Calculated properties

Cu2CdSnTe4 in I-42m was studied in HSE06 with spin-orbit coupling, where its difference between the direct and fundamental band gaps (HSE06+SOC) equals 0.00 eV and its spin–orbit lowering of the HSE06 gap E$_g$ equals 0.24 eV.